First-principles data

| Formula | Symmetry | Case | Method | Average Mössbauer isomer shift (IS) referenced to ruthenium metal [mm/s] |
|---|---|---|---|---|
| B2 Fe1 Ru5 Zr2 | #127 | 99Ru Mössbauer spectroscopy | r2SCAN meta-GGA | -0.15 |
| V3Ru4Ge | R-3m | 99Ru Mössbauer spectrum | r2SCAN meta-GGA | -0.17 |
| Fe1 Nb3 Ru2 | #65 | 99Ru Mössbauer spectroscopy | r2SCAN meta-GGA | 0.09 |
| B2 Co1 Hf2 Ru5 | #127 | 99Ru Mössbauer spectroscopy | r2SCAN meta-GGA | -0.17 |
| Ge4 La2 Pt1 Ru3 | #115 | 99Ru Mössbauer spectroscopy | r2SCAN meta-GGA | -0.48 |
| Ga1 Ru1 Ta1 | #189 | 99Ru Mössbauer spectroscopy | r2SCAN meta-GGA | -0.11 |
| Hf5Ru6Sb | Immm | 99Ru Mössbauer spectrum | r2SCAN meta-GGA | -0.29 |
| ScV5Ru6 | Cmmm | 99Ru Mössbauer spectrum | r2SCAN meta-GGA | 0.04 |